Calculated properties

r2SCAN+SOC run on Sn3GaMg4 (space group P4/mmm, tetragonal), neutral native Sn interstitial, 32-atom supercell (remark: doubtful) finished: density of states N(E) averaged over approximately E_F ± 0.4 eV = 0.406 states/eV per atom
PET-MAD-S 1.6 (machine-learned potential) run on Hf3PTe3 (space group P21/m), neutral Te interstitial, 28-atom cell, from the pure elements finished: energy of formation = 3.46 eV
HISS run on Ni4Pt5Fe4 (space group P-1, triclinic) (remark: doubtful: the cells may be in different spin or electronic states, so their differences needn't come from the stated change) finished: density of states N(E) averaged over approximately E_F ± 0.4 eV = 0.286 states/eV per atom, degree of spin polarisation around E_F = -26.63 %, largest local spin magnetic moment μ_spin = 3.471 μ_B
vdW-DF-C09 run on Ag4Zn3 (space group P6/mmm), Au substituting for Ag (14-fold site), 6.25% Au (remark: doubtful: the cells may differ in a second way, such as a distortion that only some of them made, so their differences needn't come from the stated change) finished: density of states N(E) averaged over approximately E_F ± 0.4 eV = 0.302 states/eV per atom
optPBE-vdW run on CoRh2Fe (space group I-4m2, tetragonal), neutral Rh vacancy (site 2 of 2), 32-atom cell, chemical potentials of the pure elements (remark: doubtful: it includes the strain energy of another functional's geometry) finished: energy of formation = 1.39 eV
hybrid DFT (HSE06) run on CrNb2ZrC4 (space group R3m, rhombohedral) (remark: doubtful: it includes the strain energy of another functional's geometry) finished: formation energy = -0.51 eV/atom
r2SCAN+rVV10 run on Ni3PdB2 (space group Fmm2, orthorhombic), neutral Pd-on-Ni antisite (site 2 of 2), 36-atom cell, chemical potentials of the pure elements finished: energy of formation = 0.68 eV
DFT-PBEsol run on In4Au3La (space group P4/mmm, tetragonal), substitutional Pt on the Au site (5-fold site), substituted fraction x = 1/12 finished: density of states N(E) averaged over approximately E_F ± 0.4 eV = 0.435 states/eV per atom